Computed values

With WC, we obtain for neutral interstitial Te in ordered GeSe0.25Te0.75 [Cm, #8] (supercell size: 24 atoms, reference: pure elements) (remark: doubtful: it includes the strain energy of another functional's geometry) a formation energy of 2.08 eV.
Calculations on BaMg2Ge2 [I4/mmm] with PBEsol yield a density of states within about 0.2 eV of the Fermi level of 0.376 states/eV per atom.
With LDA, we obtain for a neutral missing S atom (site 1 of 3) in Hg2Cd4S5Te [C222, #21] (supercell of 24 atoms) a computed widest gap near the Fermi level of 0.992 eV and a computed gap between filled and empty levels of 0.992 eV.
Calculations on Ge substituting for As (8-fold site) in CaRh4As3 [P4/mmm] (1 in 12) with SCAN+rVV10 yield a density of states within about 0.4 eV of the Fermi level of 0.384 states/eV per atom.
With SCAN+rVV10, we obtain for a neutral missing Fe atom in Al2Fe [Fd-3m, #227] (24-site supercell, μ_Al at the Al-rich limit) (remark: doubtful: it includes the strain energy of another functional's geometry) a formation energy of -0.38 eV.
Calculations on Sn substituting for Mo in 2H-MoSe2 [P63/mmc] (1 in 8) with r²SCAN+D3(BJ) yield a substitution energy of 4.55 eV.
Calculations on Ir substituting for Bi in Bi2Si3O9 [P63/m] (1 in 4) with PBEsol yield a substitution energy of 4.69 eV.
With r²SCAN, we obtain for a neutral missing Au atom (next to 7 Au, 1 Ba and 6 Pd) in Au7Pd5Ba [C2, #5] (supercell of 26 atoms) a mean outward shift of the defect site's first shell of neighbours of -0.033 Å and a largest shift of a host atom of 0.218 Å.
With PBEsol, we obtain for AlAuSr2 [R3m, #160] a formation energy of -0.46 eV per atom.
Calculations on neutral interstitial Ga in Ga2NiZr6 [P-62m, #189] (supercell size: 27 atoms, reference: pure elements) with PBEsol (remark: doubtful) yield a formation energy of 0.91 eV.
Calculations on Se on the As site (4-fold site) in Ba3PAs [Cmmm, #65] (1 of 6 replaced) with r²SCAN (remark: doubtful) yield a substitution energy of -1.16 eV.
With MACE-MPA-0 (machine-learned potential), we obtain for Zn4IrSc5 [P4/mmm, #123] a formation energy of -0.52 eV per atom.
With HSEsol, we obtain for FeDySi [P4/nmm, #129] a computed band gap of 0.00 eV.
With LDA, we obtain for the IrVNbTi(1 1 0) surface [F-43m, #216] (6.5 Å thick) a work function of 4.20 eV.
Calculations on a neutral missing S atom (next to 1 Hf and 2 Zr) in a sheet of Zr2HfS3Se3 (supercell of 27 atoms) with HSE06 yield an ionization energy of 4.95 eV.
With PBEsol, we obtain for the SnLi2O3(1 0 0) surface [Cmc2_1, #36] (5.0 Å thick) an ionization energy of 6.22 eV.
Calculations on RuCuZn2 [C2/m] with BEEF-vdW yield a density of states within about 0.4 eV of the Fermi level of 0.555 states/eV per atom.
Calculations on the (101) surface of Y3AgZn2 [P4/mmm] (6.7 Å film) with MS-B86bl yield a work function of 3.22 eV.
With HSEsol, we obtain for the Ni3Pt(1 0 0) surface [I4/mmm, #139] (7.2 Å thick) (remark: doubtful: the cells may be in different spin or electronic states, so their differences needn't come from the stated change) a density of states within about 0.2 eV of the Fermi level of 0.289 states/eV per atom, a spin polarisation near the Fermi level of -33.16 % and a largest spin moment on one atom of 1.308 μB.
Calculations on a neutral missing In atom in GaIn2Zr [P4/mmm, #123] (supercell size: 32 atoms, reference: pure elements) with PBEsol yield a formation energy of 0.73 eV.
Calculations on the RuV2(11-20) surface [P-3m1, #164] (8.4 Å thick) with r²SCAN yield a density of states within about 0.2 eV of the Fermi level of 0.935 states/eV per atom.
With SevenNet-l3i5 (machine-learned potential), we obtain for SnBaS3 [P4mm, #99] a volume of 28.2 Å³ per atom.
Calculations on the Sn2Co4ScGe4(1 0 0) surface [I-42m, #121] (9.7 Å thick) with LDA (remark: doubtful: it includes the strain energy of another functional's geometry) yield a surface energy of 1.68 J/m².
Calculations on Ca2AsI [P3m1] with LDA yield a computed widest gap near the Fermi level of 1.852 eV and a computed gap between filled and empty levels of 1.852 eV.
Calculations on the NiPdF6(10-10) surface [R-3, #148] (4.3 Å thick) with r²SCAN+rVV10 yield a magnetic moment of 0.42 μB per atom.
With HSE06, we obtain for the alpha-VAgO3(0 0 1) surface [C2/c, #15] (5.3 Å thick) an electron affinity of 4.72 eV.
With HSE06, we obtain for Br on the O site in pyrite IrO2 (1 of 16 replaced) (remark: doubtful: it includes the strain energy of another functional's geometry) a substitution energy of 4.62 eV.
Calculations on Cr2MnO8 [P-3, #147] with HISS yield a computed band gap of 3.36 eV.
With r²SCAN, we obtain for the Al4Co5Fe(1 1 0) surface [P4/mmm, #123] (6.0 Å thick) (remark: doubtful) a work function of 4.86 eV.
With r²SCAN+SOC, we obtain for Hg on the Al site (site 1 of 5) in Al3Ti [I4/mmm, #139] (doped with 4.17% mercury) a density of states within about 0.4 eV of the Fermi level of 0.392 states/eV per atom.
With r²SCAN, we obtain for a neutral Ti-on-Li antisite in TiBaLi2O4 [I-42m, #121] (supercell size: 32 atoms, reference: pure elements) a formation energy of 2.91 eV.
Calculations on ZrMgNa2Se4 [P2/m, #10] with PBEsol yield a hole mass (harmonic mean over directions) of 0.397 m_e, a shear modulus (Hill average) of 26.35 GPa, a Young's modulus (Hill average) of 65.97 GPa, a Poisson's ratio (Hill average) of 0.252, a longitudinal speed of sound in a polycrystal of 4.262 km/s and a transverse speed of sound in a polycrystal of 2.455 km/s.